DFT results

| Crystal | Symmetry | Method | Nearest neighbours (Ir–Al) [Å] |
|---|---|---|---|
| Al3Ir | P63/mmc | DFT (r2SCAN) | 2.47 |